Computed values

formula; symmetry; case; theory; result; experiment
NbI2Cl2; Immm, No. 71; -; r2SCAN+rVV10; net moment 0.0 μB per atom; -
Li3AgGe; Cmcm; -; r2SCAN+rVV10; volume 15 Å³ per atom; -
Ca2CdN2; I4/mmm, No. 139; -; r2SCAN+rVV10; bulk modulus 86 GPa; -
Sc4BiS2; Cmcm, No. 63; -; the Boltzmann equation for a metal (r2SCAN, scaled by Ziman's formula, with PBEsol's spin-orbit correction); phonon-limited resistivity at 77 K by Ziman's formula in r2SCAN, with any correction for spin-orbit coupling 12.07 μΩ cm; -
manganosite (manganous oxide); -; -; r2SCAN+U; "shear modulus 68 GPa; Young's modulus 179 GPa"; shear modulus = 69 GPa (rock salt, single crystal, 280 K, Hill average from single-crystal constants, ultrasonic pulse), Young's modulus = 176 GPa (polycrystal, 298 K)
RbHg2In4; I4/mmm, No. 139; -; r2SCAN+rVV10; energy of formation -0.1 eV per atom; -
PrNdSb4; C2/m, No. 12; -; r2SCAN, from the optical spectrum; plasma energy of the free electrons 3.89 eV; -
Re2C; P63/mmc, No. 194; (10-12) face; r2SCAN; surface energy 4.0 J/m²; -